Simulation summary

We ran DFT (PBEsol) on TiSi3O8 (#42) and found that its density is 1.858 g/cm3, its ⟨dNN⟩ is 1.632 Å, its cell parameter a is 5.392 Å, its unit-cell parameter b is 12.84 Å, its c lattice constant is 13.43 Å and its mean bond length between the Ti site and its 4 nearest neighbours is 1.793 Å. We ran DFT (PBEsol) on cubic CsPbCl3 (Pm-3m) and found that its density is 4.179 g/cm3, its ⟨dNN⟩ is 3.042 Å, its cell parameter a is 5.619 Å and its mean bond length between the Cl site and its 2 nearest neighbours is 2.809 Å. As measured, it has a density of 4.168 g/cm³ (cubic perovskite, 323 K, X-ray density) and a = 5.605 Å (perovskite, high-temperature form, above 47 C). We ran DFT (PBEsol) on KBaInP2 (#115) and found that its density is 3.125 g/cm3, its ⟨dNN⟩ is 3.022 Å, its cell parameter a is 5.013 Å, its c lattice constant is 7.470 Å and its mean bond length between the K site and its 6 nearest neighbours is 3.463 Å. When Al6N2As3Sb (#156) is calculated with DFT-LDA, the density is 3.976 g/cm3, the ⟨dNN⟩ is 2.177 Å, the cell parameter a is 3.717 Å and the c lattice constant is 18.73 Å. We ran DFT (r2SCAN) on zinc-blende zirconium carbide and found that its density is 5.205 g/cm3, its ⟨dNN⟩ is 2.203 Å, its cell parameter a is 5.088 Å and its shortest Zr nearest-neighbor distance is 2.203 Å. When ZrC (Fm-3m) is measured, the density is 6730 kg/m³. We ran DFT (PBEsol) on zinc selenide and found that its density is 5.348 g/cm3, its ⟨dNN⟩ is 2.442 Å, its cell parameter a is 5.639 Å and its mean bond length between the Se site and its 4 nearest neighbours is 2.442 Å. In experiments on it, the density is 5.27 g/cm³ (300 K) and a = 5.67 Å (zincblende, 300 K). We ran DFT (PBEsol) on CaYbMg4Bi4 (C2/m) and found that its density is 6.543 g/cm3, its ⟨dNN⟩ is 2.974 Å, its cell parameter a is 17.16 Å, its unit-cell parameter b is 4.718 Å, its c lattice constant is 8.168 Å and its conventional unit-cell parameter β is 118.4 °. When MgZnAsF (#187) is calculated with DFT (PBEsol), the density is 4.099 g/cm3, the ⟨dNN⟩ is 2.342 Å, the cell parameter a is 4.057 Å, the c lattice constant is 5.218 Å and the mean bond length between the As site and its 5 nearest neighbours is 2.449 Å. We ran DFT (PBEsol) on Al6P5As (#156) and found that its density is 2.601 g/cm3, its ⟨dNN⟩ is 2.374 Å, its cell parameter a is 3.892 Å, its c lattice constant is 19.06 Å and its mean bond length between the Al site and its 4 nearest neighbours is 2.383 Å. We ran DFT (r2SCAN) on aluminum tantalate (#115) and found that its density is 7.667 g/cm3, its ⟨dNN⟩ is 1.901 Å, its cell parameter a is 3.382 Å, its c lattice constant is 5.150 Å and its mean bond length between the Al site and its 4 nearest neighbours is 1.902 Å. When AlTaO4 (alumotantite, Pbcn) is measured, the density is 7.47 g/cm³. When theta-dinickel silicide is calculated with DFT (PBE), the density is 7.308 g/cm3, the ⟨dNN⟩ is 2.337 Å, the cell parameter a is 3.913 Å, the c lattice constant is 4.986 Å and the mean distance between the Ni site and its first-shell neighbors is 2.513 Å. As measured, Ni2Si (P63/mmc) has a density of 7.91 g/cm³ (θ, hexagonal, high-temperature) and a = 3.797, c = 4.898 Å (NiAs type). We ran DFT (PBEsol) on SrSc2TiO6 (#44) and found that its density is 4.361 g/cm3, its ⟨dNN⟩ is 1.971 Å, its cell parameter a is 5.818 Å, its unit-cell parameter b is 7.820 Å, its c lattice constant is 5.380 Å and its mean bond length between the Sr site and its 5 nearest neighbours is 2.503 Å.